Computed values

## LaYGeSe (space group R3m, No. 160), neutral Ge on the Se site (GeSe), supercell of 28 atoms
r²SCAN+SOC results
density of states within about 0.4 eV of the Fermi level: 0.460 states/eV per atom

## La<sub>4</sub>Ga<sub>2</sub>Al (space group R-3m, No. 166), Cu dopant on a Ga site (CuGa), 1 of 8 replaced
BLYP results
density of states within about 0.4 eV of the Fermi level: 0.983 states/eV per atom

## MgCu<sub>2</sub> (space group P6<sub>3</sub>/mmc, No. 194), neutral vacancy on the Cu sublattice (VCu) (site 1 of 2), supercell of 36 atoms
r²SCAN-L results
density of states within about 0.4 eV of the Fermi level: 0.377 states/eV per atom

## Ti<sub>5</sub>Fe<sub>4</sub>Ga (space group P4/mmm, No. 123), neutral vacancy on the Ti sublattice (VTi) (site 3 of 3), supercell of 40 atoms
MS-B86bl results
density of states within about 0.4 eV of the Fermi level: 0.351 states/eV per atom

## Ge<sub>9</sub>C (space group R3m, No. 160), Ga dopant on a Ge site (GaGe) (site 8 of 9), 1 of 36 replaced
GFN1-xTB (tight binding) results
density of states within about 0.4 eV of the Fermi level: 0.131 states/eV per atom

## B2 RuAl (space group Pm-3m), Sn substituting for Ru, 1 in 16
r2SCAN results
density of states within about 0.4 eV of the Fermi level: 0.590 states/eV per atom

## BaLaTe<sub>2</sub> (space group P6<sub>3</sub>/mmc, No. 194)
HSE06 results
density of states within about 0.4 eV of the Fermi level: 0.397 states/eV per atom

## TiAg<sub>2</sub>Al (space group Fm-3m, No. 225)
PBEsol results
density of states within about 0.4 eV of the Fermi level: 0.692 states/eV per atom

## ZrVSe<sub>4</sub> (space group P2<sub>1</sub>, No. 4)
AM05 results
density of states within about 0.4 eV of the Fermi level: 0.433 states/eV per atom
spin polarisation near the Fermi level: 65.02 %
largest spin moment on one atom: 1.158 μB

## ZrRu<sub>3</sub>C (space group Pm-3m, No. 221), Mo dopant on a Zr site (MoZr), 1 of 8 replaced
HSE06 results
density of states within about 0.4 eV of the Fermi level: 0.235 states/eV per atom

## Sc<sub>3</sub>Cu<sub>4</sub>Si<sub>4</sub> (space group C2/m, No. 12)
LDA results
density of states within about 0.4 eV of the Fermi level: 0.267 states/eV per atom

## Y5ZrN6 (space group C2/m), O substituting for N (site 1 of 2), 1 in 18
HSE06 results
density of states within about 0.4 eV of the Fermi level: 0.135 states/eV per atom

## Sr<sub>2</sub>CoCuP<sub>2</sub> (space group P-6m2, No. 187)
r2SCAN results
density of states within about 0.4 eV of the Fermi level: 0.475 states/eV per atom
spin polarisation near the Fermi level: -62.06 %
largest spin moment on one atom: 1.542 μB

## LaTa<sub>2</sub>N<sub>4</sub> (space group Cmcm, No. 63), neutral vacancy on the N sublattice (VN) (next to 2 Ta), supercell of 42 atoms
PBEsol results
density of states within about 0.4 eV of the Fermi level: 0.229 states/eV per atom

## Ti<sub>2</sub>V<sub>2</sub>W<sub>3</sub> (space group R-3m, No. 166)
r2SCAN results
density of states within about 0.4 eV of the Fermi level: 1.262 states/eV per atom

## Ag<sub>2</sub>AlTe<sub>3</sub> (space group Cc, No. 9)
r2SCAN results
density of states within about 0.4 eV of the Fermi level: 0.480 states/eV per atom